Computed values

| compound | case | theory | Q_Bader(Pb), q = 0 [e] | Q_Bader(Pb), q = -2 [e] |
|---|---|---|---|---|
| cubic SrTiO3 | Pb incorporated on the Ti sublattice (Pb_Ti) | DFT (r2SCAN) | 2.24 | 1.41 |